Computed values

We ran DFT (PBEsol) on cubic GaIrCu2 (space group #225) (lattice fixed to that of Cu2CoGa) and found that its mean NN distance is 2.471 Å and its ⟨d⟩ from the Ir site to its 8 NNs is 2.471 Å.
We ran DFT (PBE) on Sr2TiSnO6 (space group P4/mmm) (on the lattice of Ba2TiSnO6) and found that its mean NN distance is 2.183 Å and its ⟨d⟩ from the Sr site to its 12 NNs is 2.901 Å.
We ran DFT (PBEsol) on monoclinic AlCrB3 (space group #8) (-3% biaxial strain in (001), no Poisson relaxation) and found that its mean NN distance is 1.898 Å, its shortest Al–neighbor distance in the first coordination shell is 2.167 Å and its d_max from Al to its first coordination shell is 2.487 Å.
When monoclinic barium bismuthate (space group #12) (shear strain of +4.5% between the [010] and [001] directions) is calculated with DFT (PBEsol), the mean NN distance is 2.271 Å, the shortest Bi–neighbor distance in the first coordination shell is 2.120 Å and the d_max from Bi to its first coordination shell is 2.306 Å.
When orthorhombic SnCN2H5Br3 (space group #38) (lattice fixed to that of SnCN2H5I3) is calculated with DFT (PBEsol), the mean NN distance is 1.601 Å and the average distance from the Br site to its first coordination shell is 3.098 Å.
We ran DFT (PBEsol) on a two-dimensional structure of Hg2PBr and found that its mean NN distance is 2.559 Å, its thickness between the outermost atoms is 3.958 Å, its unit-cell edge length a is 4.308 Å and its average distance from the Hg site to its first coordination shell is 2.478 Å.
We ran DFT (PBEsol) on hexagonal Ag3Li (space group #194) (+3% biaxial strain in (0001), no Poisson relaxation) and found that its mean NN distance is 2.870 Å, its shortest Li–neighbor distance in the first coordination shell is 2.870 Å and its d_max from Li to its first coordination shell is 2.901 Å.
We ran DFT (PBE) on tetragonal PdIrSr2O6 (space group #87) and found that its mean NN distance is 2.103 Å and its unit-cell edge length a is 5.402 Å.
We ran DFT (PBEsol) on monoclinic NbTaO5 (space group #6) (+3% biaxial strain in (001), no Poisson relaxation) and found that its mean NN distance is 1.964 Å, its shortest Ta–neighbor distance in the first coordination shell is 1.955 Å and its d_max from Ta to its first coordination shell is 2.148 Å.
When trigonal ordered In0.25Ga0.75N (space group #156) (-2.4% uniaxial deformation along [0001], cell otherwise fixed) is calculated with DFT (PBE), the mean NN distance is 1.963 Å, the shortest Ga–neighbor distance in the first coordination shell is 1.922 Å and the d_max from Ga to its first coordination shell is 1.997 Å.
We ran DFT (PBE) on tetragonal Pt3Fe3TaSc (space group #115) (+2% biaxial strain in (001), no Poisson relaxation) and found that its mean NN distance is 2.719 Å, its shortest Sc–neighbor distance in the first coordination shell is 2.775 Å and its d_max from Sc to its first coordination shell is 2.901 Å.
When In3Ga5TeSe7 (space group Cm) (+2.4% biaxial strain in the (100) plane, other dimensions held) is calculated with PBE+D3(BJ), the mean NN distance is 2.542 Å, the shortest Te–neighbor distance in the first coordination shell is 2.660 Å and the d_max from Te to its first coordination shell is 2.820 Å.
When In3Ga2Sb5 (space group R3m) (+1.5% biaxial strain in the (0001) plane, other dimensions held) is calculated with DFT (PBEsol), the mean NN distance is 2.743 Å, the shortest In–neighbor distance in the first coordination shell is 2.814 Å and the d_max from In to its first coordination shell is 2.839 Å.
We ran DFT (PBEsol) on rhombohedral ZrCrCN (space group #160) (-1.5% biaxial strain in (0001), no Poisson relaxation) (remark: not the ground state) and found that its mean NN distance is 2.113 Å, its shortest C–neighbor distance in the first coordination shell is 2.052 Å and its d_max from C to its first coordination shell is 2.263 Å.
We ran DFT (PBEsol) on tetragonal SnIn2Cu2Sb (space group #115) (+4.5% biaxial strain in (001), no Poisson relaxation) and found that its mean NN distance is 2.827 Å, its shortest In–neighbor distance in the first coordination shell is 2.847 Å and its d_max from In to its first coordination shell is 2.847 Å.
We ran DFT (PBEsol) on rhombohedral OsNbLi2N6 (space group #148) (lattice fixed to that of Li2NbOsO6) and found that its mean NN distance is 1.942 Å and its ⟨d⟩ from the N site to its 3 NNs is 1.982 Å.
When a two-dimensional structure of AlGaIn2Se6 (strained +1.5% along both in-plane axes) is calculated with DFT (PBEsol), the mean NN distance is 2.486 Å, the thickness between the outermost atoms is 3.569 Å, the shortest Se–neighbor distance in the first coordination shell is 2.338 Å and the d_max from Se to its first coordination shell is 2.714 Å.
We ran DFT (PBE) on orthorhombic BiGaNi2 (space group #31) (+1.6% biaxial strain in (001), no Poisson relaxation) and found that its mean NN distance is 2.555 Å, its shortest Ni–neighbor distance in the first coordination shell is 2.467 Å and its d_max from Ni to its first coordination shell is 3.098 Å.
When a two-dimensional structure of WS2 (tungsten disulfide) (strained -1% along both in-plane axes) is calculated with DFT (PBE), the mean NN distance is 2.413 Å, the thickness between the outermost atoms is 3.166 Å, the shortest W–neighbor distance in the first coordination shell is 2.413 Å and the d_max from W to its first coordination shell is 2.413 Å.
We ran DFT (PBEsol) on orthorhombic In2Ni3Cu3Sb2 (space group #25) (-3.6% biaxial strain in (001), no Poisson relaxation) and found that its mean NN distance is 2.430 Å, its shortest In–neighbor distance in the first coordination shell is 2.515 Å and its d_max from In to its first coordination shell is 2.803 Å.
We ran DFT (PBEsol) on monoclinic ordered In0.4Al0.6As (space group #5) (-1.5% biaxial strain in (001), no Poisson relaxation) and found that its mean NN distance is 2.467 Å, its shortest As–neighbor distance in the first coordination shell is 2.431 Å and its d_max from As to its first coordination shell is 2.612 Å.
We ran DFT (PBE) on cubic CdZr3 (space group #221) (lattice fixed to that of Zr3Al) and found that its mean NN distance is 3.098 Å and its ⟨d⟩ from the Cd site to its 12 NNs is 3.098 Å.
When rhombohedral ZnMgSSe (space group #160) (lattice fixed to that of MgCdSSe) is calculated with DFT (PBEsol), the mean NN distance is 2.605 Å and the ⟨d⟩ from the Zn site to its 6 NNs is 2.681 Å.
When orthorhombic CsGeI2Br (space group #47) (+1.6% biaxial strain in (001), no Poisson relaxation) is calculated with DFT (PBEsol), the mean NN distance is 3.109 Å, the shortest I–neighbor distance in the first coordination shell is 3.010 Å and the d_max from I to its first coordination shell is 3.010 Å.
When cubic perovskite rubidium manganese fluoride (space group #221) (+3% uniaxial deformation along [110], cell otherwise fixed) is calculated with DFT-LDA, the mean NN distance is 2.244 Å, the shortest Rb–neighbor distance in the first coordination shell is 2.914 Å and the d_max from Rb to its first coordination shell is 3.001 Å.
When BiSbSeTe2 (space group P1) (+4.5% shear strain between [100] and [001]) is calculated with r²SCAN+D3(BJ), the mean NN distance is 2.918 Å, the shortest Te–neighbor distance in the first coordination shell is 2.922 Å and the d_max from Te to its first coordination shell is 3.187 Å.
When InAl2As3 (space group P3m1) (+2.4% uniaxial strain along [0001], other dimensions held) is calculated with DFT (PBEsol), the mean NN distance is 2.511 Å, the shortest In–neighbor distance in the first coordination shell is 2.592 Å and the d_max from In to its first coordination shell is 2.671 Å.
When orthorhombic ordered Si0.125Ge0.875 (space group #25) (shear strain of +0.75% between the [100] and [010] directions) is calculated with DFT (PBE), the mean NN distance is 2.465 Å, the shortest Si–neighbor distance in the first coordination shell is 2.439 Å and the d_max from Si to its first coordination shell is 2.451 Å.
We ran rev-vdW-DF2 on a two-dimensional structure of GeSb2Se2Te2 (strained +1.2% along both in-plane axes) and found that its mean NN distance is 2.884 Å, its thickness between the outermost atoms is 10.72 Å, its shortest Se–neighbor distance in the first coordination shell is 2.681 Å and its d_max from Se to its first coordination shell is 2.841 Å.
When SnSi4Ge5 (space group Cm) (+2.4% uniaxial strain along [001], other dimensions held) is calculated with DFT (PBEsol), the mean NN distance is 2.440 Å, the shortest Ge–neighbor distance in the first coordination shell is 2.405 Å and the d_max from Ge to its first coordination shell is 2.664 Å.
We ran DFT-LDA on Ba2ZrTiO6 (space group Amm2) (+1.12% shear strain between [010] and [100]) and found that its mean NN distance is 2.112 Å, its shortest O–neighbor distance in the first coordination shell is 1.849 Å and its d_max from O to its first coordination shell is 2.102 Å.
When a two-dimensional structure of SnHgS2 is calculated with DFT (PBE), the mean NN distance is 2.583 Å, the thickness between the outermost atoms is 4.900 Å, the unit-cell edge length a is 4.151 Å and the ⟨d⟩ from the Hg site to its 3 NNs is 2.479 Å.